Calculated properties

Q: What does r²SCAN give for ZrNiAgAl (P-6m2)?
A: The phonon-limited in-plane resistivity ρab at 300 K is 38.37 μΩ cm, the ρph(300 K) along c is 117.7 μΩ cm, the electron-phonon coupling strength λ is 0.340 and the electron mean free path at 300 K is 5.018 nm.

Task: estimate the r²SCAN result for tetragonal Ga4BaSi3 (P4/mmm) (using the BaGa4Al3 cell parameters).
Answer: phonon-limited in-plane resistivity ρab at 300 K 27.26 μΩ cm, ρph(300 K) along c 68.55 μΩ cm, electron-phonon coupling strength λ 0.942 and electron mean free path at 300 K 4.729 nm

Q: What does r²SCAN give for Sr2Al3Ge (R-3m) (on the lattice of Sr2Al3Sn)?
A: The phonon-limited in-plane resistivity ρab at 300 K is 35.04 μΩ cm, the ρph(300 K) along c is 43.13 μΩ cm, the electron-phonon coupling strength λ is 0.695 and the electron mean free path at 300 K is 4.985 nm.

Q: What does r²SCAN give for hexagonal AlScB4 (P6/mmm) (superlattice with 2/2 periodicity)?
A: The phonon-limited in-plane resistivity ρab at 300 K is 8.138 μΩ cm, the ρph(300 K) along c is 10.06 μΩ cm, the electron-phonon coupling strength λ is 0.278 and the electron mean free path at 300 K is 17.77 nm.

Q: What does r²SCAN give for hexagonal Zn4YCd (P6/mmm) (using the MgYZn4 cell parameters)?
A: The phonon-limited in-plane resistivity ρab at 300 K is 17.43 μΩ cm, the ρph(300 K) along c is 26.76 μΩ cm, the electron-phonon coupling strength λ is 0.578 and the electron mean free path at 300 K is 6.485 nm.

Q: What does r²SCAN give for BaPd3Au2 (P6/mmm)?
A: The phonon-limited in-plane resistivity ρab at 300 K is 31.11 μΩ cm, the ρph(300 K) along c is 9.203 μΩ cm and the electron mean free path at 300 K is 16.03 nm.

Q: What does GGA-PBEsol give for tetragonal CuCaO2 (P4/mmm)?
A: The phonon-limited in-plane resistivity ρab at 300 K is 4.263 μΩ cm, the ρph(300 K) along c is 240.2 μΩ cm, the electron-phonon coupling strength λ is 0.114 and the electron mean free path at 300 K is 31.40 nm.

Task: estimate the r²SCAN result for hexagonal ReZrSi (P-62m).
Answer: phonon-limited in-plane resistivity ρab at 300 K 75.62 μΩ cm, ρph(300 K) along c 26.57 μΩ cm, electron-phonon coupling strength λ 0.202 and electron mean free path at 300 K 8.648 nm

Task: estimate the r²SCAN result for Zr2GeN (P63/mmc).
Answer: phonon-limited in-plane resistivity ρab at 300 K 20.19 μΩ cm, ρph(300 K) along c 45.48 μΩ cm, electron-phonon coupling strength λ 0.665 and electron mean free path at 300 K 4.789 nm

Task: estimate the r²SCAN result for tetragonal Al2ZnCuY (I4mm).
Answer: phonon-limited in-plane resistivity ρab at 300 K 8.901 μΩ cm, ρph(300 K) along c 11.04 μΩ cm, electron-phonon coupling strength λ 0.278 and electron mean free path at 300 K 13.34 nm

Task: estimate the r²SCAN result for Ni2GaAl (P63/mmc).
Answer: phonon-limited in-plane resistivity ρab at 300 K 5.873 μΩ cm, ρph(300 K) along c 10.57 μΩ cm, electron-phonon coupling strength λ 0.224 and electron mean free path at 300 K 13.61 nm

Task: estimate the r²SCAN result for TiAl2 (P63/mmc) (on the lattice of ScAl2) (remark: doubtful).
Answer: phonon-limited in-plane resistivity ρab at 300 K 58.19 μΩ cm, ρph(300 K) along c 37.73 μΩ cm, electron-phonon coupling strength λ 0.173 and electron mean free path at 300 K 9.622 nm